monoclinic Pb2LiBr5 (C2/c, monoclinic) / DFT (r2SCAN) / ε_inf: 5.21
Tl3SrCl5 (Cm) / r2SCAN+rVV10 / theoretical direct band gap: 3.64 eV
orthorhombic ordered V5Ge1.5Si1.5 (Fmm2, orthorhombic) / r2SCAN+rVV10 / formation energy from the elements: -0.5 eV per atom
NaTiON (Pmmn), gap: HSE06, wavelength: 589, thickness: 500 / r2SCAN with independent particles and HSE06's gap, where absorption reaches 1 per μm / optical absorption edge taken at α = 1 μm⁻¹: 1.49 eV
tetragonal Pd2SrH5 (I4/mmm, tetragonal) / DFT (r2SCAN) / mean atomic volume: 10 Å^3/atom
orthorhombic AlNa3P2 (Ibam, orthorhombic) / r2SCAN+rVV10 / stress-optical constant C_max: 18.73 per TPa / maximum acousto-optic figure of merit M2 for longitudinal waves: 5.38 10⁻¹⁵ s³/kg / highest value of the Brillouin figure n⁷p²/(ρv): 159 10⁻⁹ m² s/kg
KPt5(CN)11 (P1) / DFT (r2SCAN) / theoretical energy gap: 3.0 eV
rock-salt TlCl (Fm-3m) / optB86b-vdW / calculated density: 6.09 g/cm3 / decomposition energy ΔEd (compound minus competing phases): 13 meV per atom; vs observed: density 6.37 g/cm³ (NaCl structure)
monoclinic Sb3S4Cl (P21, monoclinic) / r2SCAN+rVV10 (remark: without LO-TO splitting) / maximum zone-center phonon frequency (no LO-TO splitting): 341 cm^-1
orthorhombic BiBaK (Pnma, orthorhombic) / HSE06+D3 / theoretical direct band gap: 1.03 eV / calculated density: 5.38 g/cm3
orthorhombic IrLaGe2 (Cmcm, orthorhombic) / DFT (r2SCAN) / mean atomic volume: 21 Å^3/atom
PbTaS2 (P63/mmc) / r2SCAN+rVV10 / width of the photon-energy range with indefinite permittivity: 0.34 eV / C* (CIE L*C*h): 1 / lightness index L*: 68 / CIELAB red–green component: 1 / CIELAB b*: -1 / lowest plasma energy Ep over electric-field directions: 2.86 eV
MgPt2ZnSn2 (I-42d) / r2SCAN+rVV10 / α_sol (flat surface): 23 %
rhombohedral ZrNaTeSe (R3m, rhombohedral) / hybrid DFT (HSE06) / formation energy from the elements: -1.3 eV per atom
perovskite praseodymium scandate / DFT (LDA) (remark: without LO-TO splitting) / maximum zone-center phonon frequency (no LO-TO splitting): 682 cm^-1
β-VO(PO4) (Pnma), temperature: 300 / DFT (PBEsol) / c-axis lattice thermal conductivity at room temperature (BTE, PBEsol): 1.45 W/(m K)